Computed values

According to PBEsol, ordered Al0.5Ga0.5Pd (Cmcm, no. 63) (lattice parameters set to MgPd2Ga values) has an EPC constant λ of 0.842 and a mean free path le of conduction electrons at 300 K of 4.562 nm.
At the LDA level, the Sc-Ir-Zn compound Sc2Ir3Zn (P-3m1, no. 164) shows an atomic volume of 14.8 Å³ per atom.
At the r²SCAN level, barium zirconium selenide (Cmmm, no. 65) shows a computed energy gap of 0.59 eV.
At the PBEsol level, the barium gold arsenide Ba2AuAs (R-3m, no. 166) (remark: without LO-TO splitting) shows a maximum zone-center phonon frequency (no LO-TO splitting) of 122 cm^-1.
At the MACE-MPA-0 (machine-learned potential) level, BaLa2Ir (R3m) shows a heat of formation of -0.47 eV atom⁻¹.
According to WC, Sc4PSe3 (Pm-3m, no. 221) ((111) in-plane biaxial strain of -2%) has a strain energy of 7.175 meV/atom and a mean in-plane stress (negative in compression) of -2.916 GPa.
According to LAK, GaB2N2As (P3m1, no. 156) (lattice parameters set to GaB2N2P values) has an electronic DOS in a window of about ±0.4 eV centered on the Fermi energy of 0.102 states/eV per atom.
At the PBEsol level, Hf3ZrTi2N6 (P-6m2) shows a second-order elastic constant C33 of 585.1 GPa, a second-order elastic constant C44 of 108.5 GPa, a VRH Poisson's ratio of 0.262, a polycrystalline longitudinal sound velocity of 6.837 km s⁻¹, a polycrystalline shear wave velocity of 3.882 km s⁻¹ and a θD^el of 581.2 K.
According to optB88-vdW, the Mo-Ru-Ag compound MoRuAg (I4mm, no. 107) has an electronic DOS in a window of about ±0.2 eV centered on the Fermi energy of 0.791 states/eV per atom and a Fermi velocity averaged over the Fermi surface of 3.889 10⁵ m/s.
At the PBEsol level, TaTiMo2 (C2/m) (on the lattice of TaWMo2) shows a room-temperature resistivity of 15.4 uOhm cm.
According to rVV10, Sn3SeS5 (P3m1, no. 156) has an atomic volume of 24.1 Å³ per atom.
At the r²SCAN level, the strontium titanium fluoride SrTiF5 (C2/c, no. 15) (P = 3 GPa) shows a distance from strontium to the furthest atom in its first coordination sphere of 2.532 angstrom and a volumetric strain of -11.08 %.
At the r2SCAN+D3(BJ)-ATM level, the yttrium silver telluride YAgTe2 (P-3m1, no. 164) shows a min. optical phonon freq. at Γ (imag. as negative) of 50.84 cm^-1, a one-third of the trace of the high-frequency dielectric tensor of 11.24 and a zero-frequency electronic refractive index (directional average) of 3.353.
According to r²SCAN, Ta2CB (P-3m1, no. 164) has an electronic DOS in a window of about ±0.2 eV centered on the Fermi energy of 0.440 states/eV per atom.
At the MACE-MPA-0 (machine-learned potential) level, the tin zinc oxide Sn2ZnO3 (C2/m, no. 12) (remark: without LO-TO splitting) shows a maximum zone-center phonon frequency (no LO-TO splitting) of 561 cm^-1.
According to HSE06, chalcopyrite silver indium disulfide (I-42d, no. 122) has a unit-cell edge length a of 5.915 angstrom, a c-axis length of 11.35 angstrom, a crystallographic density Dx of 4.797 g/cm³, an average nearest-neighbour interatomic distance of 2.502 angstrom, a minimum distance from Ag to its nearest neighbors of 2.580 angstrom and a distance from silver to the furthest atom in its first coordination sphere of 2.580 angstrom. In the lab, it shows a = 5.88, c = 11.2 Å (chalcopyrite) and a density of 5 g/cm³ (chalcopyrite, X-ray).